DFT results

Within rev-vdW-DF2, Ti2CCl2 [R-3m] is found to have a D_calc of 3.85 g/cm3, an energy above the convex hull of competing phases of -105 meV per atom and a N(E_F) of 0.33 per eV per atom.